Computed values

Ba₆In₂O (space group #225) by r2SCAN meta-GGA => electrons per atom (filled shells, O 2p) 5.3, band centre from the Fermi level (filled shells, O 2p) -4.41 eV
Sr₄Au₃Sn (space group #25) by r2SCAN meta-GGA => mean Bader basin volume (Sr) 21.5 Å³, mean Bader basin volume (Au) 39.1 Å³, mean Bader basin volume (Sn) 43.3 Å³
FePt₂ (space group #194) by r2SCAN meta-GGA => sizes of spin moments (with spin-orbit coupling, Fe) 3.37 μB, sizes of spin moments (with spin-orbit coupling, Pt) 0.39 μB, net spin moment (with spin-orbit coupling) 4.07 μB per formula unit
La₂Cu₅Si₃ (space group #72) by r2SCAN meta-GGA => unscreened plasma energy of free electrons 3.37 eV, least unscreened plasma energy over polarisations 3.25 eV, lowest plasmon 14.31 eV, plasmonic quality −ε1/ε2 at 633 nm 0.25, sunlight absorbed by an opaque piece 42 %, daylight through a 10 nm film 40 %